r²SCAN+rVV10 predicts that a polar o-phase (Pca21) HfO2 (101) film with 8 layers of metal ions and vacuum on both sides (P ∥ c, 1 H2O(ads) per face and 1 H⁺ transferred (+ face → − face) per 36 Å² cell) (remark: not checked against measurements) has a surface stress along the 5.01 Å cell edge (tensile positive) of 0.54 N/m, a transverse surface stress (90° to the 5.01 Å cell axis, tensile > 0) of 5.06 N/m and a magnitude of the surface stress fxy (x along the 5.01 Å cell edge) of 0.83 N/m.
transition-state theory on rev-vdW-DF2//r²SCAN+rVV10 predicts that the reaction O-H* + Ru(tmm)(CO)3 → O-Ru(CO)3(tmm·H)* (Ru(tmm)(CO)3 = tricarbonyl(trimethylenemethane)ruthenium) at a full inhibitor layer of acetic acid (bound by AcOH + OH* → C2H3O2* + H2O; 5.6 per nm²), less one molecule per cell, on Cu2O(100) with 5.6 bridging OH per nm² (a model of copper's native oxide) (1.43 nm² cell, gas at 10 Pa) (remark: not checked against measurements; other bonds change too; the product can fall back, so it assumes a further step that takes 1 s; with estimated vibrations) has a log10 of the net turnover frequency in s⁻¹ at 150 °C, neglecting competing reactions of -27.1, a log10 of the net turnover frequency in s⁻¹ at 250 °C, neglecting competing reactions of -24.6 and a log10 of the net turnover frequency in s⁻¹ at 350 °C, neglecting competing reactions of -22.8.